Computed values

| Formula | Symmetry | Case | Theory | Remark | Result |
|---|---|---|---|---|---|
| quartz (silicon(IV) oxide) | P3221, No. 154 | Mg_i center | DFT-HSE06 | a lower state may be missing; the host's gap may be too narrow; this method missed its lab check | charge-state transition level (0/2+) referenced to the VBM 5.44 eV; charge-state transition level (0/2+) under the CBM 2.37 eV |
| InGaZnO4 (amorphous, 6.9 surface OH per nm²) | - | O atom (bonded to C, and to Ga of the surface) of intact adsorbed CO2, areal coverage of 0.86 per square nanometer | PBEsol ΔSCF on r²SCAN+rVV10 geometries | not checked against measurements; one small patch, and a learned potential made the glass; the surface is metastable, as it has a lower form; at best metastable, as a reacted form is lower; a bond of the surface opens | O 1s core-level shift with respect to C-bound O in gaseous CO2 -4.68 eV |
| amorphous In-Ga-Zn-O (In:Ga:Zn = 5:1:3) | - | O atom (bonded to 3 In and 1 Zn at 2.06 to 2.34 Å), quenched, defect-free, sample ID 3 | HSE06 on r²SCAN geometries | such values missed their lab check; a learned potential made the glass | NQCC C_Q for ¹⁷O 3.67 MHz |
| HfO2 (polar orthorhombic Pca2₁) doped with Gd on 6.25% of the cation sublattice and charge-balanced by vacancies on 1.56% of O sites | - | film orientation (111), biaxial strain +1%, alloy model: one Hf30Gd2O63 SQS, domain state: single, tensor axes: 1 = long axis, 3 = P direction from the fluorite reference | DFT-r2SCAN | not checked against measurements | C44 86 GPa; C55 69 GPa; C66 111 GPa |
| elemental tantalum | Im-3m, No. 229 | step along [1-11] on the (110) surface, one atomic layer in height, derived from (5 4 -1) without reconstruction, steps separated by terraces of width 12.1 Å | LDA on rescaled PBEsol geometries | the same calculation in r2SCAN+rVV10 missed its lab check | ledge formation energy per edge repeat unit 517 meV; step energy per unit length 183.3 meV/Å |
| gas-phase dissociative ionization e⁻ + IrCp(OH2) → Ir(OH2) + Cp⁺ + 2 e⁻ | - | - | r²SCAN-D4//ωB97X-D3(BJ) | not checked against measurements; includes a large, rough spin-orbit shift; a ground state's spin is unsure | thermochemical onset at 0 K 11.66 eV |
| bare TiN(100) | - | reaction [C4H9S]* + W(CO)6 → [C4H9S]W(CO)5* + CO at a full inhibitor layer of butanethiol (bound by BuSH → C4H9S* + ½ H2; 5.6 per nm²), 1.78 nm² cell | rev-vdW-DF2//r²SCAN+rVV10 | not checked against measurements; from a constrained structure, not a true saddle; its electronic state is in doubt; the reference layer relaxed to a lower form | ETS − EIS, with the adsorbed state as initial state (IS) 5.44 eV |
| free-standing (01-11) film of 6 cation layers cut from hexagonal (P-3m1) La2O3 | - | indexed with a = 3.9 Å, b = 3.9 Å, c = 6.1 Å, (2×1) slab, each surface with 5 adsorbed HF per 55 Å² | r²SCAN on r²SCAN+rVV10 geometries | not checked against measurements | surface energy γ (mean of both faces, relative to the crystal and free HF at 0 K) -2.10 J/m^2; energy relative to the bulk hexagonal (P-3m1) phase and free HF at 0 K -596.6 meV per cation; total-energy change on adsorption per HF added to the pristine slab (negative if stabilizing) -1.945 eV |
| H-terminated Si(001)-(2×1) under −3.0% in-plane strain | - | reaction SiH4(g) + H* → SiH3* + H2(g) (exchange with a surface group; the molecule's Si atom gives one of its own H atoms to the leaving group, and takes the surface's) at a surface Si atom, surface supercell of 2.22 nm² | transition-state theory on r²SCAN+rVV10 | not checked against measurements | log10 of the reaction rate per free site in s⁻¹ from the gas at 1 Torr and 400 °C -11.1; log10 of the reaction rate per free site in s⁻¹ from the gas at 1 Torr and 600 °C -7.2; log10 of the reaction rate per free site in s⁻¹ from the gas at 1 Torr and 800 °C -4.7; log10 of the reaction rate per free site in s⁻¹ from the gas at 1 Torr and 1000 °C -2.9 |
| gas-phase ligand exchange Si(CH3)3(N(CH3)2) + AlH3 → SiH(CH3)3 + AlH2(N(CH3)2) | - | - | ωB97X-D3(BJ) | - | ΔrS(298 K, 1 bar) 5.4 J/(mol K); ΔZPE_rxn 8.1 kJ mol⁻¹ |
| P substituting for Al at the Σ7 (321)[-111] symmetric tilt grain boundary in CsCl-type RuAl | - | one Al atom replaced by solute per 1.00 nm² of GB, 2.2 Å from the boundary plane | DFT-r2SCAN | not checked against measurements | solute binding energy relative to a substitutional site in bulk RuAl, negative if bound -0.27 eV |
| isolated neutral Ru–Sb atom pair | - | energetically most favorable electronic state identified | scalar-relativistic r²SCAN | - | highest occupied orbital eigenvalue εH at 0.35 Å -4.60 eV; highest occupied orbital eigenvalue εH at 0.4 Å -4.78 eV; highest occupied orbital eigenvalue εH at 0.45 Å -4.16 eV; highest occupied orbital eigenvalue εH at 0.5 Å -3.84 eV; highest occupied orbital eigenvalue εH at 0.6 Å -3.76 eV; highest occupied orbital eigenvalue εH at 0.7 Å -2.22 eV |
| amorphous In-Ga-Zn-O (In:Ga:Zn = 3:1:1) | - | O atom (neighbours Ga at 2.10 Å (which has 5 O), In at 2.16 Å (6 O), In at 2.17 Å (6 O), In at 2.28 Å (4 O); 3.08 Å from the defect) at an O vacancy (charge +1; the missing O was bonded to 4 In; nearest metals In at 2.1 Å, In at 2.2 Å, In at 2.6 Å, In at 2.6 Å and In at 3.7 Å) | DFT-r2SCAN | a learned potential made the glass; it may ionize in a larger cell; this form is never the stable one in HSE06 | s-channel spin population in the atom's projector augmented-wave sphere 0.007 electrons; spin-up minus spin-down p occupancy of the atom's PAW sphere 0.038 electrons |
| cyclo[C(CH(CH3)2)CH2CH2C(CH3)CHCH] adsorbed on Ru(10-15) | - | - | optB88-vdW//rev-vdW-DF2 | the same calculation in rev-vdW-DF2 missed its lab check on binding energies | harmonic ΔG_ads at 200 °C, 10 Pa -1.76 eV; harmonic ΔG_ads at 300 °C, 10 Pa -1.45 eV; harmonic ΔG_ads at 400 °C, 10 Pa -1.14 eV |
| clean molybdenum (110) surface | - | MoCl5 adsorbed on a full inhibitor layer of trimethoxy(phenyl)silane (bound by SiPh(OMe)3 → SiC9H13O3* + ½ H2; 1.3 per nm²), supercell area of 1.54 nm² | r²SCAN+rVV10 | - | d_min(Cl_molecule–Mo_surface) 2.47 Å; h(Mo) of the precursor above the uppermost heavy atom of the unperturbed layer -1.3 Å; total Bader charge of the adsorbed molecule -1.53 e |
| wurtzite AlN with Ti on 4.17% of the cation sites and C on 4.17% of the anion sites | - | stress-free, one quasi-random Al46Ti2C2N46 cell, single domain | r²SCAN+rVV10 | not checked against measurements | C11 397 GPa; C12 143 GPa; C13 110 GPa; C33 363 GPa; C44 120 GPa |
| the gas-phase ligand exchange Ni(tmeda)Cl2 + AlH(CH3)2 → NiH(tmeda)Cl + Al(CH3)2Cl | - | tmeda: tetramethylethylenediamine | ωB97X-D3(BJ) | a ground state's spin is unsure | ΔrS(298 K, 1 bar) 9.3 J/(mol K); ΔZPE_rxn 0.5 kJ mol⁻¹ |
| a-Al2O3 with an OH site density of 7.2 sites/nm² | - | reaction MoCl5 → MoCl4* + Cl* at a full inhibitor layer of iodoethane (bound by EtI + H* → C2H5* + HI; 4.5 per nm²), less one molecule per cell,, supercell area of 1.11 nm² | rev-vdW-DF2//r²SCAN+rVV10 | not checked against measurements; a product has no bond to the surface, and might desorb; a surface atom is drawn up, over an unknown barrier; one patch of a glass that a learned potential made; other bonds change too; the slab has a lower form | adsorbed-product state energy with respect to the isolated reactants -1.67 eV |
| interstitial N at the asymmetric 52.2° grain boundary (3 -4 0)/(2 -11 10) (Σ75) in fcc Cu | - | site ranked 12 of 90 from the most stable by a learned potential, 1.04 solute atoms per nm² | RPBE | not checked against measurements | energy change on moving the solute from its most stable site in bulk Cu to this site (negative if bound) -0.49 eV |
| O vacancy near the interface, SiO2 on Si3N4 | - | layer: amorphous SiO2, distance from interface 2: 1.4 Å, bonded atoms: 2 Si | DFT-r2SCAN | one site in one model; one charge is only metastable; the same calculation in HSE06 missed its lab check | thermodynamic transition level ε(+2/+1) relative to the valence band maximum of amorphous Si3N4 -0.03 eV |
| O-deficient antipolar orthorhombic (Pbca) HfO2 with 1.56% of the O sites vacant, uncompensated | - | lattice-matched to the (001) plane of the polar phase at +2% biaxial strain, in its own lowest-energy orientation, Hf32O63 supercell | DFT-r2SCAN | not checked against measurements | relative energy with respect to the ferroelectric Pca2_1 film -19.5 meV per formula unit |
| surface reaction SiH2Cl(ads) → SiHCl(ads) + H(ads) on C49-TiSi2(021) with Si termination (lattice parameters a < c < b) | - | - | r²SCAN+rVV10//rev-vdW-DF2 | not checked against measurements | reaction energy with each species adsorbed separately -0.27 eV |
| nickel adatom on free-standing single-layer 1T-HfSe2 | - | - | DFT-HSE06 | not checked against measurements | binding energy of the free neutral atom to the sheet (positive if bound) 2.76 eV |
| O_3≡Si• defect near the SiO2/Si(001) interface (model 2) | - | 2.6 Å into the amorphous SiO2 from interface 1, total charge +1, reaction: Si-H + H on an anion → bare Si + H2 | r²SCAN + transition-state theory with a kT/h prefactor | one path at one site in one model; the same calculation in HSE06 missed its lab check | log10(k_rev/s⁻¹) with zero-point energy correction at 125 °C 10.3; log10(k_rev/s⁻¹) with zero-point energy correction at 400 °C 11.6 |
| wurtzite zinc monoxide | - | Sn_Zn–V_Zn complex, charge +1, spin 1/2, about C1 symmetry, nucleus: Zn with 4 O at 1.97 to 1.98 Å, 3.55 Å from the atom with the most spin | DD-PBE0 on HSE06 geometries | the isotropic part lacks core polarization | ⁶⁷Zn isotropic hyperfine interaction A_iso -2.00 MHz; axial hyperfine parameter b(⁶⁷Zn) (where A∥ = a + 2b) -0.12 MHz |
| rutile titanium(IV) oxide | P42/mnm, No. 136 | V_O center, charge +1, spin 1/2, about Cs symmetry, nucleus: O with 3 Ti at 1.87 to 2.05 Å, 2.05 Å from the atom with the most spin | r²SCAN on HSE06 geometries | the defect's images may have set the spin's place; its structure isn't quite that of the measured centre | nuclear quadrupole coupling constant of ¹⁷O 1.65 MHz; spin density integrated over the atom's Voronoi cell 0.010 electrons |
| a-HfO2 with an OH site density of 6.7 sites/nm² | - | reaction HfCl4 → HfCl3* + Cl*, supercell area of 1.19 nm² | rev-vdW-DF2//r²SCAN+rVV10 | r2SCAN+rVV10 missed its lab check on barriers; one patch of a glass that a learned potential made | ETS − EIS, with the adsorbed state as initial state (IS) 0.60 eV; ΔETS (vs. separated reactants) -1.76 eV |
| SiCl2 adsorbate on CoSi2(111), Si-terminated | - | - | rev-vdW-DF2 | - | smallest bond length between Si of the adsorbate and Co of the surface 2.21 Å; shortest Si(adsorbate)–Si(surface) bond length 2.38 Å; length of the Cl–Si bond in the adsorbed state 2.08 Å |
| rutile TiO2 supercell (8 formula units) with 2 Ge substituting for Ti | - | one quasi-random cell, stress-free, space group P1, the ideal rutile cell's axes a ≤ b, single domain at 0 K and fixed strain | DFT-PBEsol | the same calculation in r2SCAN+rVV10 missed its lab check; functionals disagree on whether it's polar; seems to include a switch that may be irreversible; the cell is polar, so this may be a frozen ferroelectric's response; undoped rutile TiO2 comes out much too soft | secant permittivity along b between ±1 MV/cm 192; electric-field-induced polarisation at 1 MV/cm along the stiffer of +b and −b 13.69 μC/cm2; energy storage density at 1 MV/cm along b, in the stiffer direction 5.26 J/cm³; induced polarisation along the b axis at 1 MV/cm (softer polarity) 20.16 μC/cm2; ESD at 1 MV/cm along b (softer bias polarity) 5.05 J/cm³ |
| isolated neutral Fe–Lu atom pair | - | lowest electronic state found, relative to the separated-atom limit | scalar-relativistic CCSD(T) | not checked against measurements | interaction energy ΔE_int at 0.3 Å 10130.1 eV; interaction energy ΔE_int at 0.35 Å 6719.2 eV; interaction energy ΔE_int at 0.4 Å 4534.3 eV; interaction energy ΔE_int at 0.8 Å 359.6 eV; interaction energy ΔE_int at 0.9 Å 203.2 eV; interaction energy ΔE_int at 1 Å 118.0 eV |
| CdI2-type hafnium(IV) sulfide | - | Ge_S center | r²SCAN+rVV10 with HSE06 band edges | a charge may not be stable | charge-state transition level (−/0) referenced to the VBM 1.36 eV; charge-state transition level (−/0) under the CBM 0.49 eV; charge-state transition level (2−/−) referenced to the VBM 1.56 eV; charge-state transition level (2−/−) under the CBM 0.29 eV |
| free-standing (011) slab of polar orthorhombic (Pca21) Hf0.5Zr0.5O2 with 4 cation layers | - | polar c axis, layer-by-layer Hf/Zr ordering, OH⁻ and H⁺ adsorbed on the positive and negative faces respectively, each at 1 per 37 Å² | LDA on r²SCAN+rVV10 geometries | not checked against measurements | surface energy γ (mean of both faces, relative to the crystal and free H2O at 0 K) 1.15 J/m^2; excess energy over the bulk monoclinic (P21/c) polymorph and free H2O molecules at 0 K 715.6 meV per cation; parent bulk phase energy with the monoclinic (P21/c) bulk set to zero 43.3 meV per cation; energy of reaction of the pristine film with H2O, per charge pair formed on its faces (negative if exothermic) -3.605 eV |